Computed values

Formula	Space group	Method	Result
Cs-Zn-Sn compound Cs2ZnSn	P3121	HSE06	calculated least direct gap 1.06 eV; calculated band gap with spin-orbit coupling 0.85 eV
silver aluminum oxide AgAl3O5	Cm	r2SCAN	volume 10 Å³ per atom